With hybrid DFT (HSE06), we obtain for chalcopyrite-type LiPN₂ a bulk modulus calculated with the HSE06 hybrid functional of 148 GPa, an elastic shear modulus μ at the HSE06 level of 109 GPa and an elastic modulus E at the HSE06 level of 262 GPa. Calculations on Fe₃Al₄ in I4/mmm with DFT (r2SCAN) (remark: the magnetic order is undecided) yield a magnetic moment of 0.6 μ_B/atom. With r2SCAN (on a learned potential's structures, which DFT didn't relax again where its forces were small, with any size correction from that potential's own relaxations), we obtain for RaSrV₄N₈ in P-31m a migration energy Em of Cu_i along the easiest route of 0.608 eV. Calculations on Bi2OS2 in P4/nmm with r2SCAN+rVV10 yield a cell volume per atom of 22 Å³ per atom.